DFT results

We ran DFT-r2SCAN on GeSi3C3Sn [Cm] (+2.25% biaxial strain in the (001) plane) and found that its longest distance from Si to its first shell of neighbours is 2.003 Å and its strain normal to the (001) plane is -1.259 %.

When PrMn4Fe2Ge6 [Cmm2] is calculated with DFT-PBE, the lattice constant a is 5.183 Å, the lattice constant b is 9.002 Å and the lattice constant c is 8.233 Å.

We ran revTPSS on VSnO4 [Cmmm] (under +3.6% shear between [100] and [001]) and found that its magnetic moment is 0.2 μB/atom.

When 2H-molybdenum ditelluride [P63/mmc] (-1% (0001) biaxial strain) is calculated with rev-vdW-DF2, the strain normal to the (0001) plane is 0.521 %.